First-principles data

DD-PBE0 on HSE06 geometries gives As$_{N}$–Cd$_{Ga}$ in GaN (charge 0, spin 1/2, about Cs symmetry, nucleus: Ga with 4 N at 1.91 to 1.97 Å, 3.31 Å from the atom with the most spin) a C$_{Q}$(⁶⁹Ga) of -10.5 MHz and a site spin magnetisation (Voronoi-cell integration) of -0.001 electrons.